Calculations on BaIrRhO<sub>6</sub> (P312) (+1% uniaxial strain along [0001]) with HISS+SOC yield an average volume per atom of 14.8 Å^3/atom.